## SnCdAg<sub>2</sub>S<sub>3</sub>Se [Cm, #8]
LDA results
volume per atom: 23.9 A^3/atom